Calculated properties

formula  space group  case  method  remark  result
Pt3Sn2S5Se5  P3m1  P = 2 GPa  r²SCAN+D3(BJ)  -  change in volume -5.564 %
C2H2N6O4  P21/c  at 2 GPa  EV93  doubtful  hole mass (harmonic mean over directions) 5.678 m_e
PtCo4Ti5  P4/mmm  -  SevenNet-l3i5 (machine-learned potential)  -  energy of formation -0.52 eV per atom
Mn3TaTi2  P4/mmm  -  MACE-MPA-0 (machine-learned potential)  -  lowest optical phonon at the zone centre (negative if imaginary) 91.76 cm⁻¹
Ga2PSb  P3m1  P3m1 order with 38% unlike pairs  HSE06  -  calculated band gap 0.00 eV
Zn6NiMn  I4/mmm  -  r²SCAN  -  energy of formation -0.12 eV per atom
Cu2USi2  P4/nmm  -  GGA-PBEsol  -  density 9.203 g/cm³; mean distance to the nearest neighbour 2.457 Å; lattice constant a 3.997 Å; lattice constant c 9.518 Å; mean distance from the Si site to its first shell of neighbours 2.344 Å
TaSbO5  Pmc2_1  -  GGA-PBEsol  -  energy of formation -2.10 eV per atom
C4H6N2O4  P-1  at 3 GPa  optB86b-vdW  -  calculated band gap 2.94 eV
HgBe3S4  P-43m  -  GGA-PBEsol  -  hole mass (harmonic mean over directions) 0.542 m_e; shear modulus (Hill average) 39.99 GPa; Young's modulus (Hill average) 103.9 GPa; elastic constant C11 126.3 GPa; elastic constant C12 66.07 GPa
baddeleyite-type TiO2  P21/c  +2% uniaxial strain along [010]  r²SCAN  -  energy relative to the unstrained cell 3.493 meV/atom; uniaxial stress, positive in tension 6.011 GPa
PtCo3Fe3Mn  P4mm  -  PET-OMat-S (machine-learned potential)  not the ground state  elastic constant C44 67.35 GPa; Poisson's ratio (Hill average) 0.357